Simulation summary

ωB97X-D3(BJ) gives the gas-phase protolysis RuH2(O)F2 + H2 → RuH3(O)F + HF (remark: a species has a lower, rearranged form) a new Ru–H bond length in the first product of 1.57 angstrom, a Mayer bond order of the first product's new ruthenium–hydrogen bond of 0.89 and a Hirshfeld charge q(Ru) in the first product of 0.62 e.